Simulation summary

1. InSnBr3 [#62]: PBEsol ΔHf -0.82 eV atom⁻¹
2. Sc3InB2N6 [#5]: PET-MAD-S 1.6 (machine-learned potential) ΔHf -0.90 eV atom⁻¹
3. NiCoSeTe, free-standing 2D crystal: LDA (remark: doubtful: it relaxed to a cell whose proportions differ from the given one's by over 8%) ΔHf 0.04 eV atom⁻¹
4. NbGaP [P-62m]: PBEsol ΔHf -0.37 eV atom⁻¹
5. TlAlSiO4 [P63]: LDA (remark: doubtful: it includes the strain energy of another functional's geometry) ΔHf -2.68 eV atom⁻¹
6. NiCuGe2 [#58]: PBE ΔHf -0.05 eV atom⁻¹
7. InWAs3 [R-3c]: PBEsol ΔHf 0.21 eV atom⁻¹
8. SnO [#64]: r2SCAN+rVV10 ΔHf -1.34 eV atom⁻¹ [experimental value: SnO (P4/nmm): formation enthalpy = -68.4 kcal/mol (single crystal, 298 K)]
9. SrCaTi2O6 [Pmm2]: r2SCAN (remark: doubtful: it includes the strain energy of another functional's geometry) ΔHf -3.46 eV atom⁻¹
10. Sc2PbSnO6 [R3]: LDA (remark: doubtful: it includes the strain energy of another functional's geometry) ΔHf -2.80 eV atom⁻¹
11. Pd2SiGe [#26]: PBEsol ΔHf -0.53 eV atom⁻¹
12. Sc3Y2N5 [I4/mmm]: LAK (remark: doubtful: it includes the strain energy of another functional's geometry) ΔHf -1.96 eV atom⁻¹
13. ZrSi3C2Ge2 [P3m1]: PBE ΔHf 0.13 eV atom⁻¹
14. HfMnSi2 [#31]: PET-OMat-S (machine-learned potential) ΔHf -0.52 eV atom⁻¹
15. Ag2Cu3PdSn2 [Pm]: PBE ΔHf -0.06 eV atom⁻¹
16. HfNb3N4 [#166]: revTPSS (remark: doubtful: it includes the strain energy of another functional's geometry) ΔHf -1.28 eV atom⁻¹
17. Sr2Ti2As2OF2 [#139]: PBEsol ΔHf -2.45 eV atom⁻¹
18. Ga3AlB2P6 [#8]: PBE ΔHf -0.28 eV atom⁻¹
19. Ti2MoWSi8 [C222]: PBE ΔHf -0.46 eV atom⁻¹
20. CdMg2Sn [#216]: PET-OMat-S (machine-learned potential) ΔHf -0.03 eV atom⁻¹
21. SnGeS4 [#156]: PBE+D3(BJ) ΔHf -0.44 eV atom⁻¹
22. TaNbCN [#25]: PET-OMat-S (machine-learned potential) ΔHf -0.75 eV atom⁻¹
23. LaSr4 [#166]: r2SCAN ΔHf 0.09 eV atom⁻¹
24. MoVS4 [#187]: PBE+D3(BJ) ΔHf -1.00 eV atom⁻¹
25. CuSe [P42/mmc]: SevenNet-0 (machine-learned potential) ΔHf -0.05 eV atom⁻¹ [experimental value: CuSe (α, P63/mmc): formation enthalpy = -39.5 kJ/mol (298.15 K, direct synthesis calorimetry)]
26. LiAuCo2O4 [#12]: PBEsol ΔHf -1.11 eV atom⁻¹
27. CoAgCu [#44]: PET-OMat-S (machine-learned potential) ΔHf 0.34 eV atom⁻¹
28. T′-Nd2CuO4: r2SCAN (remark: doubtful: it includes the strain energy of another functional's geometry) ΔHf -2.76 eV atom⁻¹
29. 6H-SiC [P63mc], started as P63mc (form 2): PET-MAD-S 1.6 (machine-learned potential) (remark: doubtful: it includes the strain energy of another functional's geometry) ΔHf -0.34 eV atom⁻¹ [experimental value: formation enthalpy = -65.2 kJ/mol, or -0.338 eV/atom (6H, 298 K)]
30. ReTe2 [R3m]: SevenNet-0 (machine-learned potential) (remark: doubtful: it includes the strain energy of another functional's geometry) ΔHf 0.04 eV atom⁻¹
31. AgCu2AuSn2 [#107]: PBE ΔHf 0.02 eV atom⁻¹
32. BaSrRhO4 [#107]: PBE ΔHf -1.93 eV atom⁻¹